First-principles data

Ti substituting for Ni at the (101) twin boundary in MnP-type NiSi, most stable site, one solute atom per 1.01 nm²
functional: r2SCAN
minimum Ti-Ni distance from the solute: 2.49 Å
minimum Ti-Si distance from the solute: 2.56 Å
Bader charge of solute Ti: 1.46 e
Voronoi polyhedral volume of the Ti solute atom: 15.5 Å^3